Simulation summary

Within DFT-r2SCAN, O vacancy with 2 added F atoms near the amorphous SiO₂/amorphous InGaZnO₄ interface (1.3 Å into the amorphous InGaZnO4 from interface 1) (remark: one site in one model; a lower structure may be missing; not checked against measurements) is found to have a binding energy (positive if bound) relative to 2 separate atoms of interstitial F 5.1 Å into the amorphous InGaZnO4 (Fermi level at the VBM of amorphous InGaZnO4) of 0.06 eV, a binding energy (positive if bound) relative to 2 separate atoms of interstitial F 5.1 Å into the amorphous InGaZnO4 (Fermi level at mid-gap of amorphous InGaZnO4) of 2.12 eV and a binding energy (positive if bound) relative to 2 separate atoms of interstitial F 5.1 Å into the amorphous InGaZnO4 (Fermi level at the CBM of amorphous InGaZnO4) of 2.12 eV.